First-principles data

C18H4F4N4Te4 in P-1 by LDA (remark: doubtful: it relaxed to a cell whose proportions differ from the given one's by over 8%) => hole effective mass (harmonic mean over directions) 1.806 mₑ
In4AlP4Sb in Imm2, at 2 GPa by PBEsol (remark: doubtful) => hole effective mass (harmonic mean over directions) 0.140 mₑ
orthorhombic ordered Cd₀.₂₅Hg₀.₅Zn₀.₂₅S in Ama2 by r2SCAN => hole effective mass (harmonic mean over directions) 0.238 mₑ, relative energy vs. I4̄2m ordering 16.25 meV atom⁻¹
tetragonal Na₅CuO₂Te in P4/mmm, +3.6% shear deformation between [100] and [001] by r2SCAN (remark: doubtful: the cell may not be fully relaxed) => hole effective mass (harmonic mean over directions) 1.281 mₑ
4H-carborundum in P6₃mc, +3% shear deformation between [11̄00] and [112̄0] by PBEsol => hole effective mass (harmonic mean over directions) 0.686 mₑ, E(ε) − E(0) 5.546 meV atom⁻¹, shear stress σ_s 5.694 GPa; vs measured: unstrained SiC (4H, P63mc): hole mass 1 m_e (density-of-states)
monoclinic ordered AgAlS₁.₅Te₀.₅ in C2, under uniaxial strain of +0.8% in the [001] direction by HSE06 (remark: doubtful) => hole effective mass (harmonic mean over directions) 1.220 mₑ
monoclinic Li₃Y₃Pd₂PtSi₃ in Cc by PBEsol => hole effective mass (harmonic mean over directions) 0.291 mₑ, relative energy vs. Imm2 ordering 0.010 meV atom⁻¹
chalcopyrite CuBSe₂, 3 GPa by AM05 => hole effective mass (harmonic mean over directions) 0.360 mₑ
C22H12Se2 in P1 by mTASK => hole effective mass (harmonic mean over directions) 1.789 mₑ
cubic lead zinc tungstate in Fm3̄m by r2SCAN (remark: doubtful) => hole effective mass (harmonic mean over directions) 0.542 mₑ
orthorhombic Sr₄TiGeO₈ in Cmmm by PBEsol (remark: doubtful) => hole effective mass (harmonic mean over directions) 1.385 mₑ
monoclinic SnPt₂Se₆ in C2/m, under uniaxial strain of +0.5% in the [010] direction by r2SCAN+D3(BJ) => hole effective mass (harmonic mean over directions) 0.471 mₑ, E(ε) − E(0) 0.239 meV atom⁻¹, uniaxial stress (tension positive) 0.652 GPa
carbon dioxide-III by r2SCAN+rVV10 => hole effective mass (harmonic mean over directions) 2.568 mₑ
InAl4P4As in Imm2 by r2SCAN (remark: doubtful) => hole effective mass (harmonic mean over directions) 0.370 mₑ
orthorhombic SnPb₂TeO₄Br₂ in Amm2, under biaxial strain of +2.4% in the (100) plane, other dimensions fixed by PBEsol => hole effective mass (harmonic mean over directions) 1.113 mₑ, E(ε) − E(0) 7.314 meV atom⁻¹, ⟨σ_∥⟩ (tension positive) 2.318 GPa
trigonal NaInHfF₆ in P312, biaxially strained by +2% in the (101̄0) plane by BLYP => hole effective mass (harmonic mean over directions) 1.642 mₑ, E(ε) − E(0) 1.394 meV atom⁻¹, ⟨σ_∥⟩ (tension positive) 0.531 GPa